Calculated properties

Q: What does RPBE//rev-vdW-DF2 give for SiClI3(ads) on CoSi(100) with Co/Si termination (remark: the same calculation in rev-vdW-DF2 missed its lab check on binding energies; an adsorbate has partly split)?
A: The ΔG_ads (harmonic approximation, 200 °C, 10 Pa) is 0.11 eV, the ΔG_ads (harmonic approximation, 300 °C, 10 Pa) is 0.38 eV and the ΔG_ads (harmonic approximation, 400 °C, 10 Pa) is 0.64 eV.

Task: estimate the ωB97M-V//ωB97X-D3(BJ) result for gaseous TaCl3(NH2) (name: amidotrichlorotantalum).
Answer: Ta 5d AO contribution to the ionized MO (vertical ionization) 70 %, Cl 3p AO contribution to the ionized MO (vertical ionization) 19 %, share of the vertical-ionization hole orbital not accounted for by the isolated atoms' occupied shells 6 % and √⟨r²⟩ of the orbital emptied upon vertical ionization 1.6 Å

Task: estimate the PBEsol on r2SCAN geometries result for a Ru substitutional on Nb in tetragonal N3Nb4 [I4/mmm] (energetically preferred inequivalent site, rich-limit μ set by the bulk elements or by vacancies forming spontaneously, secondary compounds excluded) (remark: not checked against measurements).
Answer: heat of solution of bulk ruthenium at the Nb-rich limit 2.32 eV and heat of solution of bulk ruthenium at the N-rich limit 0.28 eV

Q: What does ωB97X-D3(BJ) give for gaseous WCl3Br⁻ (quartet, anion of: bromotrichlorotungsten)?
A: The net atomic charge of tungsten in the Hirshfeld scheme is 0.24 e, the Hirshfeld partial charge on each chlorine atom is -0.31 e, the net atomic charge of bromine in the Hirshfeld scheme is -0.32 e, the Hirshfeld spin on W is 2.44, the Hirshfeld ρs per Cl atom is 0.14 and the Hirshfeld spin on Br is 0.14.

Task: estimate the r²SCAN result for fcc Cu Σ3(111)[1-10] symmetrical tilt grain boundary with Pt solute (substituting for Cu in the grain-boundary plane, one solute per 0.66 nm² of GB area) (remark: this method missed its lab check).
Answer: solute segregation energy, referenced to a substitutional site in bulk Cu (negative values favour segregation) 0.02 eV

Task: estimate the ωB97M-V without VV10//ωB97X-D3(BJ) result for gaseous Mo(CO)3 (name: tricarbonylmolybdenum).
Answer: net dipole moment 6.27 D

Task: estimate the r2SCAN on r2SCAN+rVV10 geometries result for a substrate-free ZrO2 film 5 cation layers thick, cut parallel to the (111) plane of the non-polar Pbcn crystal (indices w.r.t. 5.0×5.6×5.2 Å cell, O swapped for 2 F on both sides, 2× per side per 48 Å²) (remark: not checked against measurements; the Pbcn crystal isn't quite a minimum).
Answer: surface formation energy (mean of both faces, relative to the crystal and free HF and H2O at 0 K) -0.33 J m-2, relative energy ΔE with the bulk m-phase (P21/c) and isolated HF and H2O at 0 K as reference states 27.0 meV per cation, ΔE per O → 2 F exchange vs. the bare slab (HF in, H2O out, negative if favorable) -2.485 eV and size of the vacuum-level shift from one face to the other 0.00 eV

Q: What does rev-vdW-DF2//r2SCAN+rVV10 give for the etch step (*O)2Si(OH)2 + H2O(g) + H2O(g) → (*O)Si(OH)3 + *OH + H2O(g) (H2O breaking the Si-O back bond, with a second H2O as the proton's relay) on hydroxylated α-quartz SiO2(0001) (9.7 geminal silanols/nm²) (cell area 1.44 nm²) (remark: not checked against measurements)?
A: The E(slab with both reactants co-adsorbed) − E(slab) − ΣE(isolated molecules) is -1.08 eV, the overall reaction energy (isolated reactants to isolated products) is 0.94 eV, the energy of reaction for the most favourable site examined, with reactants and products at infinite separation is 0.15 eV and the final-state energy relative to the separated reactants (products still adsorbed) is 0.36 eV.

Q: What does LAK on r2SCAN geometries give for a Ga atom (neighbours O at 1.81, 1.82, 1.85 and 1.91 Å; nearest metal Ga at 3.17 Å; 2.41 Å from the defect) at interstitial H (charge +1; as a hydroxyl; nearest metals Ga at 2.3 Å, Ga at 2.4 Å, Ga at 2.5 Å, In at 3.1 Å and In at 3.2 Å) in a-InGaO (In:Ga = 1:5) (remark: such values missed their lab check; a learned potential made the glass)?
A: The C_Q(⁷¹Ga) is 15.0 MHz and the quadrupole asymmetry parameter η is 0.24.

Q: What does DD-RSH-CAM give for W on Sc's site in ScAl7N8 [Cm] (an ordered alloy)?
A: The shortest W–N separation, defect charge +3 is 1.85 Å, the magnitude of the W displacement from its lattice site for defect charge +3 is 0.03 Å, the shortest W–N separation, defect charge +2 is 1.89 Å, the magnitude of the W displacement from its lattice site for defect charge +2 is 0.04 Å, the shortest W–N separation, defect charge +1 is 1.96 Å and the magnitude of the W displacement from its lattice site for defect charge +1 is 0.13 Å.

Q: What does r2SCAN-D4//PBE0-D3(BJ) give for the gas-phase reaction Te(OtBu)2 + H2O → Te(OH)(OtBu) + tBuOH (remark: not checked against measurements)?
A: The ΔH_rxn at 298 K is 10.0 kJ mol⁻¹.

Q: What does r2SCAN+rVV10 on rev-vdW-DF2 geometries give for an ordered monolayer of the phosphonic acid C12H27O3P (R-PO(OH)2 → RPO3H* + ½ H2, R = dodecyl) on bare Ir(111) (4.49 molecules per nm², 2 per cell) (remark: not checked against measurements)?
A: The WF of the uncoated surface is 5.64 eV.

Task: estimate the ωB97M-V//r2SCAN+rVV10 result for the reaction O-SiH3* + H2O → O-SiH2(OH)* + H2 (co-reactant's ligand exchange; following O-H* + SiH3(NiPr2) → O-SiH3* + HNiPr2; the grafted Si is bonded to one O of the surface) on amorphous InGaZnO4 with 6.9 OH per nm² (1.16 nm² cell) (remark: not checked against measurements; one patch of a glass that a learned potential made).
Answer: adsorption energy before reaction (negative if bound) -1.00 eV, reaction energy ΔE, separated reactants → separated products -1.21 eV, energy of reaction from isolated reactants to isolated products, at the best site identified -1.31 eV, reaction energy excluding product desorption (separated reactants to adsorbed products) -1.28 eV and ΔE_des of the gaseous product 0.07 eV

Q: What does ωB97M-V/SMD//B3LYP-D4 give for the second transition state in the aqueous cleavage of the Si-N bond of Si(NHSiH3)2(NH2)-NH2 (a cluster model of silicon nitride) by water (3 further explicit waters, in pure water, associative path; at this point: Si-N breaks)?
A: The Wiberg bond order between the central Si and the leaving N is 0.16, the net atomic charge of the silicon centre from intrinsic atomic orbitals is 1.76 e and the net atomic charge of the leaving N from IAO population analysis is -0.83 e.

Task: estimate the r2SCAN+rVV10 result for clean alpha-phase Al2O3(1-102) substrate after H2O adsorption (molecular adsorption, coverage 0.82 nm⁻²).
Answer: adsorption energy E_ads (negative = exothermic) -1.61 eV

Task: estimate the LAK on r2SCAN geometries result for an O atom (bonded to 2 In and 2 Zn; 3.95 Å from the defect) at interstitial H (charge -1; as a hydroxyl; nearest metals Ga at 2.4 Å, Ga at 2.5 Å, In at 2.6 Å, Zn at 3.0 Å and In at 3.1 Å) in amorphous In-Ga-Zn-O (In:Ga:Zn = 5:1:3) (remark: such values missed their lab check; a learned potential made the glass; it may ionize in a larger cell; metals trap two of the electrons, and in HSE06 such forms are almost never as stable as charge +1; includes a lasting rearrangement of the glass).
Answer: C_Q (e²qQ/h) of ¹⁷O -2.34 MHz